DFT results

Zr-Pd compound ZrPd2 [I4/mmm], (103) surface plane by r2SCAN+rVV10 → work function 4.15 eV
Pr2Zr2O7 (praseodymium zirconium oxide) [Fd-3m] by r2SCANh → density 6.17 g/cm³, energy above competing phases -43 meV/atom; vs lab value: density = 6270 kg/m³
Ti2VO4 [C2/c], temperature: 300 by Boltzmann equation in r2SCAN+U (remark: without scattering by spins) → mean lattice thermal conductivity at 300 K by the Boltzmann equation in r2SCAN+U 11.15 W/(m K), lattice thermal conductivity in its worst direction at 300 K by the Boltzmann equation in r2SCAN+U 10.21 W/(m K), ratio of the best direction's lattice thermal conductivity to the worst's at 300 K by the Boltzmann equation in r2SCAN+U 1.15
UIr3 [Pm-3m] by DFT-r2SCAN → shear modulus 134 GPa, Young's modulus 347 GPa